First-principles data

## Σ5(210) Cu boundary containing Ca and S solutes
PBE results
interfacial work of separation: 1.45 J/m2
solute segregation energy: -1.78 eV per solute
embrittlement energy: 0.783 eV per solute

## SiO2: α-quartz with 1 C, 1 Na and 1 O added, in charge state +1, structure 32755b
PBEsol results
total energy change from the initial state: -0.02 eV

## NaYS₂ (space group #166)
HSE06 hybrid DFT results
calculated E_g (direct): 4.18 eV

## KNa₂BN₂ (space group #139)
r2SCAN meta-GGA results
ρ: 2.26 g/cc
formation energy with respect to competing phases: -36 meV atom⁻¹
atomisation energy per atom: 3.78 eV/atom